Computed values

r²SCAN+rVV10 gives Ac (110) (Fm3̄m) on a SrF₂ (110) (Fm3̄m) substrate, coincidence cell 2 a shortest interfacial contact distance of 2.63 Å and an interfacial dipole shift of 2.02 eV.